Computed values

ωB97M-V without VV10//ωB97X-D3(BJ) run on gaseous Ti(vinyl)4, name: tetravinyltitanium (remark: not checked against measurements) finished: mean static electronic polarisability = 21.3 Å³
B2GP-PLYP-D3(BJ)//ωB97X-D3(BJ) run on gas-phase dissociative ionization e⁻ + TaMeCl2 → TaMeCl⁺ + Cl + 2 e⁻ (remark: not checked against measurements; a ground state's spin is unsure) finished: thermochemical threshold at 0 K = 12.09 eV